LAK with a full core hole on r2SCAN geometries run on amorphous InGaZnO4 (cooled at 3 K/ps), O atom (neighbours Zn at 1.87 Å (which has 4 O), Ga at 1.90 Å (5 O), In at 2.12 Å (6 O)), defect-free, quenched sample 3, 1 eV broadening, energy scale calibrated to ZnO's measured peak (remark: such values missed their lab check; a learned potential made the glass) finished: onset of the O K-edge absorption (where the cross-section reaches 0.25 Mb) = 531.77 eV, centroid of the O K-edge absorption (over 528 to 548 eV) = 538.73 eV, peak energy of the O K-edge absorption (1st of 4 peaks) = 533.5 eV, peak energy of the O K-edge absorption (2nd of 4 peaks) = 537.4 eV, peak energy of the O K-edge absorption (3rd of 4 peaks) = 542.2 eV, peak energy of the O K-edge absorption (4th of 4 peaks) = 546.6 eV